Calculated properties

| Formula | Space group | System | Method | Remark | Result |
|---|---|---|---|---|---|
| intermetallic IrIn2 | C2/m, no. 12 | biaxially strained by +3% in the (001) plane | DFT (PBEsol) | without LO-TO splitting | top zone-centre optical mode 174 cm-1 |
| BeHgSn2As4 | I-42m | - | PET-MAD-S 1.6 (machine-learned potential) | - | V/N 25.1 Å³/atom |
| LiScSn2O6 | R3 | +2.4% uniaxial strain along [0001], other dimensions held | hybrid DFT (HSE06) | - | theoretical smallest valence-to-conduction band gap at the same k-point 4.253 eV; strain energy 4.979 meV per atom; uniaxial normal stress (compression negative) 5.731 GPa |
| Na2InGaH4 | Amm2 | +1.6% uniaxial strain along [001] | PBEsol+D3 | - | theoretical bandgap 0.95 eV |
| intermetallic Fe4Pt5 | I4/mmm, no. 139 | - | MACE-MPA-0 (machine-learned potential) | doubtful: the cell is unstable against strain in DFT | second-order elastic constant C44 122.0 GPa; ν_VRH 0.313; isotropic aggregate VP 4.609 km/s; isotropic aggregate VS 2.404 km/s; θD from the mean sound velocity 329.5 K |
| intermetallic TiMoNi2Zn2 | P-3m1, no. 164 | - | DFT (r2SCAN) | - | V/N 12.9 Å³/atom |
| BaB2GeO6 | R-3 | -0.75% uniaxial strain along [0001] | MACE-MPA-0 (machine-learned potential) | - | V/N 12.1 Å³/atom |
| silver copper gallium selenide (AgCuGa2Se4) | I-4, no. 82 | P = 6 GPa | hybrid DFT (HSE06) | - | lattice parameter a 5.668 Å; c-axis length 10.83 Å; ρ_calc 5.980 g/cm^3; mean nearest-neighbor separation 2.395 Å; mean bond length between the Se site and its 4 nearest neighbours 2.421 Å |